First-principles data

crystal; symmetry; case; theory; remark; surface energy [J m⁻²]
CsPdCl3; Ibam, no. 72; (010)-oriented surface, 13.6 Å thick; HSE12+SOC; doubtful: it includes the strain energy of another functional's geometry; 0.12
Li2ZnSi; P6_3/mmc, no. 194; (0001)-oriented surface, 4.1 Å thick; PET-MAD-S 1.6 (machine-learned potential); -; 0.42
ScNbCo2Sb2; Pmn2_1, no. 31; (110)-oriented surface, 11.3 Å thick; r2SCAN+rVV10; -; 2.30
BaMgS2; Pmmn, no. 59; (010)-oriented surface, 12.5 Å thick; WC; doubtful: it includes the strain energy of another functional's geometry; 0.53
Hf2Ge; I4/mcm; (100) surface, 13.1 Å film; DFT (r2SCAN); -; 2.58
SrPb2Te3; P-3m1, no. 164; (11-20)-oriented surface, 11.5 Å thick; DFT (r2SCAN); -; 0.47
Zr2FeSi2; C2/m, no. 12; (010)-oriented surface, 7.7 Å thick; DFT (PBEsol); -; 2.66
Sr2YCu3O6; P4/mmm; (101) surface, 10.7 Å film; DFT (PBEsol); -; 0.90